Computed values

Within LAK ΔSCF on r²SCAN geometries, an In atom (neighbours O at 2.06, 2.14, 2.16 and 2.18 Å; H at 1.88 Å; nearest metal In at 3.21 Å; 1.88 Å from the defect) at an O vacancy holding one H (charge +1; as H on metal; the missing O was bonded to 4 In; nearest metals In at 1.9 Å, In at 2.2 Å, In at 2.2 Å, In at 2.7 Å and In at 3.4 Å) in amorphous In2O3 (remark: not checked against measurements; a learned potential made the glass; without the cell's charged background, about 0.2 eV higher per unit of positive charge) is found to have an E_B(In 3d) − ⟨E_B(In 3d, defect-free film)⟩ of 0.29 eV. An In atom (neighbours O at 2.07, 2.11, 2.11, 2.18 and 2.31 Å; nearest metal In at 3.27 Å; 2.18 Å from the defect) at an O vacancy (charge +2; the missing O was bonded to 3 In and 1 Zn; nearest metals In at 2.2 Å, In at 2.4 Å, In at 2.4 Å, Zn at 2.9 Å and Ga at 3.5 Å) in a-In–Ga–Zn–O with cation ratio In:Ga:Zn = 2:1:1 was studied in r²SCAN ΔSCF (remark: not checked against measurements; a learned potential made the glass; includes a lasting rearrangement of the glass; without the cell's charged background, about 0.2 eV higher per unit of positive charge), where its E_B(In 3d) − ⟨E_B(In 3d, defect-free film)⟩ equals 0.28 eV.